{"formula": "BiSiTe₃", "sg": "R3̄", "case": "As substituting for Te, under the most favorable growth conditions for the defect", "xc": "r2SCAN+rVV10 with HSE06 band edges", "E_form (EF at midgap) [eV]": 0.27}
{"formula": "KLi2(OH)3", "sg": "P21/m", "case": "(10-1) surface, ending in H over KH", "xc": "r2SCAN+rVV10", "surface formation energy [J/m2]": 0.4}
{"formula": "Bi₂WO₄(TeO₃)₂", "sg": "C2/c", "case": "Te on the Bi site", "xc": "r2SCAN+rVV10 with HSE06 band edges", "ZPL for capture of a valence-band hole (initial charge state -3) [eV]": 2.58, "relaxation energy E_rel (hole capture, initial charge -3) [eV]": 0.85, "⟨ħω⟩ (h⁺ capture, initial q = -3) [meV]": 38, "classical barrier ΔEb for non-radiative hole capture in the -3 charge state [eV]": 0.88, "PL peak position for radiative hole capture by the -3 charge state [eV]": 1.73, "photoluminescence linewidth at 300 K for recombination of a valence-band hole with the defect in charge state -3 [eV]": 0.53}
{"formula": "Sr₄Ti₃IrO₁₂(1 1 0)", "sg": "P4/m", "case": "top layer Sr₄O₄, then 2 O, from the bulk band edges", "xc": "r²SCAN", "ionisation energy [eV]": 2.7}